Computed values

| crystal | symmetry | method | result |
|---|---|---|---|
| Zr3Ni2AuZn3 | P-62m, hexagonal | r2SCAN | L* value 82; CIE a* -1; b* value 4; chroma (C*ab) 4 |
| Ni2IrSn | P4/mmm, tetragonal | r2SCAN | 3d-projected electron count per Ni site in the occupied bands 8.8; EF-referenced center of mass of the occupied Ni 3d partial DOS -1.86 eV; 5d-projected electron count per Ir site in the occupied bands 8.2; EF-referenced center of mass of the occupied Ir 5d partial DOS -2.87 eV; 5s-projected electron count per Sn site in the occupied bands 1.4; EF-referenced center of mass of the occupied Sn 5s partial DOS -8.61 eV |